DFT results

We ran r2SCAN+rVV10 on a C atom (in CO; bonded to O, and to Si of the surface) of reacted Mo(CO)6 (split into C5MoO5 (on Ge and Si) and CO (on Si)) on pristine Si0.5Ge0.5(100) with buckled dimers in a p(2×2) arrangement (θ = 0.82 nm⁻²) (remark: one random arrangement of the alloy; other products may be lower) and found that its d_C-O is 1.14 Å, its C–Si bond length to the surface is 1.84 Å and its height along the surface normal, measured from the adsorbate-free slab's topmost heavy atom is 0.8 Å.